Calculations on Sr2AlNbO6 (Fm-3m) with r2SCAN+rVV10 yield a hole self-trapping energy of 0.20 eV and a separation between the STH level and the top of the valence band of 0.93 eV.

Calculations on the beryllium scandium aluminum oxide BeScAlO4 (Pnma, #62) with DFT-r2SCAN yield a hole self-trapping energy of 0.63 eV and a separation between the STH level and the top of the valence band of 2.27 eV.